DFT results

| Crystal | Theory | Remark | Result |
|---|---|---|---|
| the gas-phase reaction Ta3F15 → 3 TaF5 | RPBE//PBE0-D3(BJ) | not checked against measurements | Δ_dissH(298 K) 70.7 kJ/mol |
| the gas-phase reaction [Bi(OMe)3]2 → 2 Bi(OMe)3 | ωB97M-V//PBE0-D3(BJ) | not checked against measurements | 298 K dissociation enthalpy 85.5 kJ/mol; Gibbs free energy of reaction at 298 K and 1 bar 30 kJ/mol; Gibbs free energy of reaction at 500 K and 1 bar -11 kJ/mol; Gibbs free energy of reaction at 700 K and 1 bar -53 kJ/mol |
| gas-phase reaction [Y(OSiMe3)3]2 → 2 Y(OSiMe3)3 | ωB97M(2)//PBE0-D3(BJ) | not checked against measurements | 298 K dissociation enthalpy 309.4 kJ/mol |
| gas-phase reaction [AlCl2(NMe2)]2 → 2 AlCl2(NMe2) | PBE0-D3(BJ) | not checked against measurements | 298 K dissociation enthalpy 276.2 kJ/mol; entropy of reaction at 298 K and 1 bar 215 J/(mol K) |